* NaTlCa$_{2}$I$_{6}$ (R3): r2SCAN+rVV10 volume 40.7 Å³/atom
* Ti2Mn2RhIrAl2 (P-4m2): r2SCAN volume 13.8 Å³/atom
* Y$_{5}$AsTe$_{5}$ (C2/m): r2SCAN+rVV10 volume 30.3 Å³/atom
* NaPmIn$_{2}$I$_{6}$ (R3): r2SCAN+rVV10 volume 42.4 Å³/atom
* ScCuIn (P$\bar{6}$m2): r2SCAN volume 19.0 Å³/atom
* LaRh$_{2}$SnGe (P4/nmm): r2SCAN volume 20.0 Å³/atom
* Cl6K2RbU (R3, no. 146): r2SCAN+U volume 35.8 Å³/atom
* CoV$_{5}$(PO$_{4}$)$_{6}$ (P1): r2SCAN+U volume 11.9 Å³/atom